DFT results

crystal, symmetry, case, theory, valence band maximum below the vacuum level [eV]
(001)-oriented lead tetrafluoride surface, I4/mmm, -, r2SCAN+rVV10, 11.22
LuCuZnAs₂ (lutetium copper zinc arsenide), P2/m, (201) surface plane, r²SCAN, 3.99
(110)-oriented Li₂MgCrRe₂B₆P₁₂ surface, Cmc2₁, no spin, r²SCAN, 5.12
CsKSb, R-3m, (0001) surface, r2SCAN+rVV10, 1.96
K₂PdP₂ (potassium palladium phosphide), Cmcm, (110) surface plane, r2SCAN+rVV10, 1.79
Ca₅Hg₆O₁₁ (calcium mercury oxide), Cmcm, (001) surface plane, r²SCAN, 5.85
LiSrCuSiS4, Pc, (010) surface, r²SCAN, 4.48
(0001)-oriented Bi₂GeTe₄ surface, R3̄m, -, r2SCAN+rVV10, 5.40